{"formula": "Al7GaN8", "sg": "Cm", "case": "Cl atom occupying a N lattice site (Cl_N), at the 4b lattice site of an ordered alloy, surrounded by 3 aluminum and 1 gallium atoms averaging 1.90 Å from the site", "xc": "HSE06", "remark": "the host's gap may be too narrow", "double donor level (2+/+) above E_v [eV]": 4.31, "double donor level (2+/+) below E_c [eV]": 0.92, "donor level (+/0) above E_v [eV]": 4.57, "donor level (+/0) below E_c [eV]": 0.66}